With r²SCAN+rVV10, we obtain for the ligand transfer F* + SiI4 → I* + SiFI3, which hands I to a top Zn atom (originally bonded to 4 F and 1 O) on fluorinated ZnO(10-10) in the wurtzite structure, 11.9×10¹⁴ F/cm² (surface area of 1.34 nm² per cell) (remark: the surface is metastable, as it has a lower form) an atomic charge of the reacting F atom at the transition state from Bader analysis of -0.83 e, an atomic charge of the reacting Si atom at the transition state from Bader analysis of 1.97 e and an atomic charge of the reacting I atom at the transition state from Bader analysis of -0.38 e.